{"formula": "amorphous InGaZnO4 (cooled at 3 K/ps)", "case": "O atom (bonded to 3 In and 1 Ga at 1.84 to 2.31 Å), defect-free, quenched sample 8", "xc": "LAK on r2SCAN geometries", "remark": "such values missed their lab check; a learned potential made the glass", "quadrupole coupling C_Q of ¹⁷O [MHz]": 2.17}